DFT results

Task: estimate the DD-PBE0 on HSE06 geometries result for Al on Hf's site next to interstitial H in HfO2 (space group Pca21) (charge +1, spin 1/2, about C1 symmetry, nucleus: O with 2 Hf at 2.04 to 2.13 Å and 1 O at 2.29 Å, with the most spin) (remark: a lower, rearranged state exists; the electron may be partly the host's own).
Answer: Fermi contact hyperfine coupling a_iso of ¹⁷O -40.6 MHz, anisotropic ¹⁷O hyperfine coupling constant b (A∥ = a + 2b) -96.8 MHz, ¹⁷O NQCC -10.4 MHz and net spin within the atom's Voronoi cell 0.612 electrons